Calculations on SiH3N(CH3)2* → SiH2N(CH3)2* + H* on the Si-terminated Mo3Si(110) surface with harmonic transition-state theory on optB88-vdW//rev-vdW-DF2 (remark: the same calculation in rev-vdW-DF2 missed its lab check on barriers) yield a 200 °C forward rate constant, log10(k/s⁻¹) of 10.5, a 300 °C forward rate constant, log10(k/s⁻¹) of 11.0, a 400 °C forward rate constant, log10(k/s⁻¹) of 11.4 and a log10 of the reactive sticking probability at 300 °C of 0.0. Calculations on gaseous Mn(CO)5⁺ (singlet, cation of: pentacarbonylmanganese) with ωB97X-D3(BJ) yield a center-to-ligand d_min(Mn–C) of 1.857 Å, a longest Mn(center)–C(ligand) distance of 1.926 Å, a smallest ∠(C–Mn–C) of 90 deg and a ∠(C–Mn–C)_max of 178 deg.